Computed values

Q: What does DFT (r2SCAN) give for the (11-20) surface of MgZnSe2 (space group R3m) (16.6 Å film)?
A: The CBM depth below vacuum is 3.59 eV.

Q: What does DFT-LDA give for the (11-20) surface of MnZnS2 (space group P3m1) (3.8 Å film) (remark: not the ground state)?
A: The CBM depth below vacuum is 4.31 eV.

Q: What does DFT-LDA give for the (010) surface plane of orthorhombic MgZnO2 (space group Pmc21) (film thickness 17.0 Å)?
A: The CBM depth below vacuum is 4.89 eV.

Q: What does DFT (PBE) give for a sheet of Al2Ga4Se5S (remark: doubtful)?
A: The CBM depth below vacuum is 3.66 eV.

Q: What does PBE+D4 give for the (001) surface of α-cristobalite-like CO2 (space group P41212) (5.6 Å film)?
A: The CBM depth below vacuum is 3.67 eV.

Task: estimate the DFT (r2SCAN) result for the (11-20) surface plane of trigonal HgZnSe2 (space group P3m1) (film thickness 8.3 Å).
Answer: CBM depth below vacuum 4.34 eV

Task: estimate the DFT (PBE) result for the (0001) surface plane of hexagonal lanthanum chloride (space group P63/m) (film thickness 6.6 Å).
Answer: CBM depth below vacuum 3.60 eV

Q: What does hybrid DFT (HSE06) give for the (11-20) surface plane of ferroelectric lithium tantalate (film thickness 7.8 Å)?
A: The CBM depth below vacuum is 3.50 eV.

Task: estimate the optB88-vdW result for a 2D sheet of 1T-hafnium disulfide (space group P-3m1) (3-layer).
Answer: CBM depth below vacuum 5.42 eV

Task: estimate the hybrid DFT (HSE06) result for the (110) surface plane of cubic lead chloride (space group Fm-3m) (film thickness 4.9 Å).
Answer: CBM depth below vacuum 2.91 eV

Task: estimate the SCAN result for a neutral vacancy on the sulfur sublattice in a sheet of germanium monosulfide (32-atom supercell) (remark: doubtful).
Answer: CBM depth below vacuum 3.84 eV

Task: estimate the DFT (PBE) result for the (010) surface of YPb2TaO6 (space group Amm2) (12.4 Å film).
Answer: CBM depth below vacuum 3.20 eV

Q: What does HSE06@PBE give for the (100) surface plane of orthorhombic SnSi2C3 (space group Imm2) (film thickness 9.7 Å)?
A: The CBM depth below vacuum is 4.60 eV.

Task: estimate the DFT (r2SCAN) result for the (11-20) surface of Sc3AlN4 (space group R-3m) (6.3 Å film).
Answer: CBM depth below vacuum 2.32 eV

Q: What does DFT-LDA give for the (100) surface plane of tetragonal Na3BiO4 (space group I-42m) (film thickness 13.1 Å)?
A: The CBM depth below vacuum is 5.08 eV.

Task: estimate the DFT (PBEsol) result for the (110) surface plane of zinc-blende SiGe (slab thickness 17.7 Å, H-passivated).
Answer: CBM depth below vacuum 3.66 eV